First-principles data

| Crystal | Case | Theory | Remark | Result |
|---|---|---|---|---|
| amorphous HfO2 with 6.7 F per nm² | reaction Hf(MeCp)2Me(OMe) → Hf(MeCp)2(OMe)* + Me* (Hf(MeCp)2Me(OMe) = methoxo(methyl)bis(methylcyclopentadienyl)hafnium), 1.19 nm² cell | rev-vdW-DF2//r2SCAN+rVV10 | not checked against measurements; one patch of a glass that a learned potential made; the slab has a lower form | ΔE_r for forming the adsorbed products from the non-interacting reactants, with the surface annealed -1.14 eV |
| clean TiN (100) facet | H2 adsorbed on a full inhibitor layer of hexafluoroacetylacetone (enol) (bound by Hhfac → C5HO2F6* + ½ H2; 2.8 per nm²), surface cell area 1.78 nm² | optB88-vdW//r2SCAN+rVV10 | r2SCAN+rVV10 missed its lab check on layers' densities and losses | adsorption energy for molecular (undissociated) adsorption, negative if favorable -0.20 eV |
| a-SiO2 with an OH site density of 4.1 sites/nm² | reaction [C7H5O2]* + Ru(tmm)(CO)3 → [C7H5O2]Ru(tmm)(CO)2* + CO (Ru(tmm)(CO)3 = tricarbonyl(trimethylenemethane)ruthenium) at a full inhibitor layer of benzoic acid (bound by PhCOOH + OH* → C7H5O2* + H2O; 3.4 per nm²), in-plane cell area 1.45 nm², pressure of the gas 10 Pa | transition-state theory on rev-vdW-DF2//r2SCAN+rVV10 | not checked against measurements; one patch of a glass that a learned potential made; the slab has a lower form; with estimated vibrations | lg(r_net / s⁻¹) per site, competing pathways excluded, T = 150 °C -20.1; lg(r_net / s⁻¹) per site, competing pathways excluded, T = 250 °C -16.6; lg(r_net / s⁻¹) per site, competing pathways excluded, T = 350 °C -14.2 |
| clean W(110) | reaction [C4H9S]* + ZrCl4 → Cl* + [C4H9S]ZrCl3* at a full inhibitor layer of butanethiol (bound by BuSH → C4H9S* + ½ H2; 6.1 per nm²), less one molecule per cell,, in-plane cell area 1.48 nm², pressure of the gas 10 Pa | transition-state theory on rev-vdW-DF2//r2SCAN+rVV10 | not checked against measurements; from a constrained structure, not a true saddle; the reference layer relaxed to a lower form; the top may be a constrained point on the way into the layer; with estimated vibrations | Arrhenius activation energy for reaction from the adsorbed state (250 °C) 1.08 eV; log10 of the first-order rate constant for reaction of the adsorbed species, in s⁻¹, at 250 °C 1.8; decadic logarithm of the reverse reaction rate constant, k in s⁻¹, at 250 °C -4.7; base-10 logarithm of the reactive sticking coefficient, 250 °C -11.8 |
| bare Ru(0001) | bis(cyclopentadienyl)dimethylhafnium adsorbed on a full inhibitor layer of 3-hexyne (bound by hexyne → C6H9* + ½ H2; 3.2 per nm²), 1.57 nm² cell | rev-vdW-DF2//r2SCAN+rVV10 | not checked against measurements | adsorption energy for molecular (undissociated) adsorption, negative if favorable -0.58 eV |
| clean Cu(111) | reaction 2 C3H4F3S* → (C3H4F3S)2 at a full inhibitor layer of CF3C2H4SH (bound by CF3C2H4SH → C3H4SF3* + ½ H2; 6.1 per nm²), surface cell area 1.48 nm² | rev-vdW-DF2//r2SCAN+rVV10 | r2SCAN+rVV10 missed its lab check on layers' densities and losses | reaction energy including product desorption 1.48 eV |